Calculations on an O atom (bonded to 2 In, 1 Ga and 1 Zn; 3.38 Å from the defect) at an O vacancy holding one H (charge +1; as H on metal; the missing O was bonded to 1 In and 2 Zn; nearest metals Zn at 1.8 Å, In at 2.0 Å, Zn at 2.6 Å, Zn at 3.4 Å and Zn at 3.4 Å) in amorphous In-Ga-Zn-O (In:Ga:Zn = 2:1:3) with r²SCAN (remark: such values missed their lab check; a learned potential made the glass; the sign means little, as η is near 1) yield a quadrupole coupling C_Q of ¹⁷O of -1.93 MHz and a field-gradient asymmetry η of 0.92. With r2SCAN+rVV10, we obtain for NF₃ on the bare GaAs(110) surface (non-dissociative adsorption, θ = 0.74 nm⁻²) (remark: this method missed its lab check; at best metastable, as a reacted form is lower in r2SCAN+rVV10) an adsorption energy (negative if bound) of -0.24 eV. Calculations on the gas-phase dissociative ionization e⁻ + Me2NNH2 → NMe2⁺ (rearranged) + NH2 + 2 e⁻ (parent molecule: 1,1-dimethylhydrazine) with CCSD(T)//ωB97X-D3(BJ) yield a thermochemical threshold energy at 0 K of 8.31 eV. Calculations on a single Nb-for-Ru substitution in the uppermost atomic plane of Ru(10-10) with rev-vdW-DF2 yield a height of Nb above the clean surface's top atoms of 0.14 Å, a displacement of Nb from the lattice site of 0.14 Å, a distance from Nb to the nearest Ru of 2.65 Å, a Bader charge of Nb of 1.01 e and a largest displacement of a host atom of 0.08 Å. With PBEsol at r2SCAN's lattice, we obtain for a Si dopant on a Ga site adjacent to a Cd dopant on a Ga site (Si_Ga–Cd_Ga) in zinc-blende gallium phosphide (charge 0, Cs symmetry, local vibrational mode: the 3rd highest of 3) a harmonic wavenumber (64-site cell, one k-point) of 440 cm-1. Calculations on an O atom (bonded to 4 In; 3.11 Å from the defect) at an O vacancy with one H 2.8 Å away (charge -1; as H on metal; the missing O was bonded to 4 In; the metals nearest to the vacant site are In at 1.8 Å, In at 2.1 Å, In at 2.1 Å, In at 2.6 Å and In at 3.7 Å) in amorphous In2O3 with r²SCAN (remark: such values missed their lab check; a learned potential made the glass; it may ionize in a larger cell; metals trap two of the electrons, and in HSE06 such forms are almost never as stable as charge +1) yield a quadrupole coupling C_Q of ¹⁷O of -2.36 MHz and a field-gradient asymmetry η of 0.45. With ωB97X-D3(BJ), we obtain for the gas-phase protolysis Ti(N(CH3)2)2Cl2 + CH3OH → Ti(N(CH3)2)2(CH3O)Cl + HCl a reaction entropy at 298 K and 1 bar of -17.0 J/(mol K) and a zero-point contribution to the reaction enthalpy of -11.4 kJ/mol. Calculations on an N dangling bond bonded to two Si, close to the interface of Si₃N₄ on polar GaN faces (2.7 Å into the amorphous Si3N4 from interface 1, the Ga face, (0001), of GaN against Si3N4, total charge 0, reaction: N• + H2 → N-H + H) with HISS (remark: one path at one site in one model; the bonds that change differ from those named; not checked against measurements) yield a reaction energy from separated reactants to separated products of -0.31 eV. Calculations on the reaction (CH3)2NNH2* → N(CH3)2* + NH2* on Mo(110) precovered with 1.1 PhMe per nm² (1.75 nm² cell) with harmonic transition-state theory on RPBE//rev-vdW-DF2 (remark: may be too fast, as any rise to the separated fragments isn't counted) yield a log10 of the forward rate constant in s⁻¹ (200 °C) of 10.7, a log10 of the forward rate constant in s⁻¹ (300 °C) of 11.2 and a log10 of the forward rate constant in s⁻¹ (400 °C) of 11.6. Calculations on Rh migration by the vacancy mechanism in TiN [Fm-3m] (on Ti's site, paired with a vacancy of Ti) with RPBE on r2SCAN geometries (remark: not checked against measurements; activation energies built on it missed their lab check) yield a migration barrier (in all three dimensions) of 2.57 eV and a top of the highest hop in which the guest moves (above the lowest guest-vacancy pair) of 1.08 eV. Calculations on the reaction Cu(hfac)(cod)(g) + 11/4 O2(g) → Cu(s) + cod(g) + 5/4 CF4(g) + 15/4 CO2(g) + HF(g) (cod: 1,5-cyclooctadiene, hfac: hexafluoroacetylacetonate) with ωB97M(2) with measured sublimation enthalpies (remark: the same calculation in ωB97M-V missed its lab check) yield a reaction enthalpy at 298 K of -12.97 eV. Calculations on P out-diffusion at Si-terminated IrSi(011) (b < a < c, 1.3 × 10¹⁴ cm⁻² P, initial state the most stable site at 2.15–4.3 Å, final state the most stable site up to 2.15 Å deep) with BEEF-vdW on rescaled rev-vdW-DF2 geometries (remark: not checked against measurements; a whole plane shifted sideways, so it may depend on the slab's size; the saddle leads to a state with a displaced host atom) yield an overall barrier (without zero-point energy) of 0.85 eV.